At the GGA-PBE level, InSbO4 (P2/c) shows a net magnetic moment of 0.00 μB/atom.

At the r²SCAN level, the magnesium tungsten nitride Mg3WN4 (Cmcm) shows a net magnetic moment of 0.00 μB/atom.

According to r²SCAN+rVV10, the potassium barium phosphide K2BaP6 (P6/mmm) has a net magnetic moment of 0.00 μB/atom.

According to r²SCAN+rVV10, the manganese vanadium oxide MnVO4 (P2_1/c) has a net magnetic moment of 0.67 μB/atom.

At the r²SCAN level, Ti3N4 (I4/mmm) shows a net magnetic moment of 0.00 μB/atom.

At the r²SCAN level, ArTl2SiF6 (I4/mmm) shows a net magnetic moment of 0.00 μB/atom.

At the r²SCAN+rVV10 level, the potassium molybdenum nitride KMoN6 (R-3m) (remark: the magnetic order is undecided) shows a net magnetic moment of 0.07 μB/atom.

According to r²SCAN+rVV10, the rubidium tantalum chloride Rb2TaCl6 (I4/mmm) has a net magnetic moment of 0.00 μB/atom.

According to r²SCAN+rVV10, the Ba-Hg compound Ba2Hg (I4/mmm) has a net magnetic moment of 0.00 μB/atom.

At the r²SCAN+rVV10 level, the cesium lanthanum lutetium oxide Cs2LaLuO4 (C2/m) shows a net magnetic moment of 0.00 μB/atom.

At the r²SCAN level, Lu2B4O8(C2O4) (P-1) shows a net magnetic moment of 0.00 μB/atom.

According to r²SCAN, OsV2O6 (P21) has a net magnetic moment of 0.00 μB/atom.

At the r²SCAN level, the copper molybdenum chloride CuMo2Cl7 (P2_1/m) shows a net magnetic moment of 0.00 μB/atom.

According to GGA-PBEsol, the potassium titanium fluoride KTiF5 (Imma) has a net magnetic moment of 0.00 μB/atom.

At the HSE06 level, the sodium lithium copper telluride NaLiCu2Te2 (P4/nmm) shows a net magnetic moment of 0.00 μB/atom.

At the GGA-PBE level, LiBe2GaS4 (Pc) shows a net magnetic moment of 0.00 μB/atom.

At the r²SCAN level, LuScCo2Si4 (Amm2) shows a net magnetic moment of 0.00 μB/atom.

According to HSE06, β-BaZn2P2 has a net magnetic moment of 0.00 μB/atom.

According to r²SCAN, ordered W0.25Mo0.75Si2 (C222) has a net magnetic moment of 0.00 μB/atom.

According to r²SCAN, Mn5Ge3N8 (P-4) has a net magnetic moment of 0.19 μB/atom.

According to GGA-PBEsol, Fe2TaIn (Fm-3m) has a net magnetic moment of 0.00 μB/atom.

At the HSEsol level, CaCu4P2 (P42/mnm) shows a net magnetic moment of 0.00 μB/atom.

At the r²SCAN level, Sc4CF6 (P42/nmc) shows a net magnetic moment of 0.00 μB/atom.

According to r²SCAN+D4, C5H7S2Cl (P2_1/m) has a net magnetic moment of 0.00 μB/atom.